α-Al(100)/orthorhombic InVO4(011) interface by r²SCAN+rVV10 with HSE06 band edges (remark: this method failed a lab check: a barrier's change between two metals on one substrate) → Schottky barrier height for electrons 0.690 eV, Schottky barrier height for holes 3.96 eV
EuSi2/AlGaSb2(110) by r²SCAN with HSE06 band edges (remark: this method failed a lab check: a barrier's change between two contacts on one III–V crystal; this method failed a lab check: a barrier's change between two nitrides or other such compounds on Si or Ge) → Schottky barrier height for electrons 0.501 eV, Schottky barrier height for holes 0.347 eV
hexagonal InGaO3(11-20)/tetragonal BaTiO3(110) interface by r²SCAN+rVV10 → ideal work of separation 1.46 J/m², minimum distance across the interface d_min 1.89 Å, dipole-induced potential shift at the interface -0.274 eV
I4/m Zr5Te4(110) on Fm-3m TiC(100) by r²SCAN+rVV10 → ideal work of separation 1.31 J/m², minimum distance across the interface d_min 2.23 Å, Φ(film) − Φ(substrate) -1.08 eV
cubic BP(110)/cubic HfO2(110) interface, fit 3 by r²SCAN+rVV10 → ideal work of separation 1.39 J/m², minimum distance across the interface d_min 1.42 Å, dipole-induced potential shift at the interface 2.70 eV
wurtzite ZnO (P63mc), partner: Ag(001) by r²SCAN+rVV10 → r2SCAN+rVV10 work of adhesion W_ad with Ag(001) 1.33 J/m², W_ad/W_coh with Ag(001) (r²SCAN+rVV10) 0.52, interface energy with Ag(001) (r2SCAN+rVV10) 1.25 J/m²
tetragonal Cu1 P1 Si1 Zr1 (P4/nmm), (001) face by r²SCAN → γ_surf 1.67 J/m²
MnFeGa (Pnma) by r²SCAN → ρ 7.57 g/cm^3, energy above the convex hull of competing phases 13 meV/atom, atomization energy per atom 3.74 eV per atom, DOS(E_F) 0.40 per eV per atom
hexagonal MoC(10-10)/tetragonal RbAgO(110) interface by r²SCAN+rVV10 → minimum distance across the interface d_min 2.19 Å, dipole-induced potential shift at the interface 2.61 eV
cubic CeO2(110)/cubic K2Pt(110) interface by r²SCAN+rVV10 → ideal work of separation 1.20 J/m², minimum distance across the interface d_min 2.62 Å, dipole-induced potential shift at the interface 0.815 eV
HfSi2/Si(100), with segregated W by r²SCAN with HSE06 band edges (remark: this method failed a lab check: a barrier's change on adding atoms) → Schottky barrier height for electrons 0.279 eV, Schottky barrier height for holes 0.840 eV
trigonal CaZn2As2(0001)/cubic SrF2(111) interface by r²SCAN+rVV10 with HSE06 band edges → valence band offset (film relative to the substrate) 6.38 eV, conduction band offset (film relative to the substrate) -1.48 eV
cubic Xe(100)/orthorhombic ScAlN2(010) [wurtzite (10-10)] interface, fit 2 by r²SCAN+rVV10 → ideal work of separation 0.222 J/m², minimum distance across the interface d_min 3.26 Å, dipole-induced potential shift at the interface -0.705 eV
face-centered cubic Ag(100)/trigonal Nd2O2Se(01-11) interface, fit 2 by r²SCAN+rVV10 (remark: this method failed a lab check: work of separation) → ideal work of separation 0.860 J/m²
tetragonal CdZnTe2(100) [zincblende (110)]/orthorhombic Sr2Si(100) interface by r²SCAN+rVV10 → ideal work of separation 1.40 J/m², minimum distance across the interface d_min 2.42 Å, dipole-induced potential shift at the interface 2.10 eV
2D heterostructure InOCl/ZrSe2 by HSE06 with r²SCAN's spin-orbit shift → computed band gap E_g of the bottom layer 1.08 eV, computed band gap E_g of the top layer 4.25 eV